Computed values

thin-film GaN(0001) capacitor (wurtzite phase, VO$_{2}$-terminated SrVO$_{3}$(001) electrodes, short-circuited), 8 cation planes thick, cubic perovskite SrVO3 strained to fit the film, abrupt single-domain model, at the interface that the polarization points away from
functional: r2SCAN+rVV10
remark: not checked against measurements; an electrode reconstructed
number of contacts from film N to electrode V, normalized by interface area: 6.8 per nm²
minimum distance between N in the film and V in the electrode: 1.87 Å
average N(film)–V(electrode) contact distance: 1.88 Å
number of contacts from film Ga to electrode V, normalized by interface area: 18.3 per nm²
minimum distance between Ga in the film and V in the electrode: 2.97 Å
average Ga(film)–V(electrode) contact distance: 3.17 Å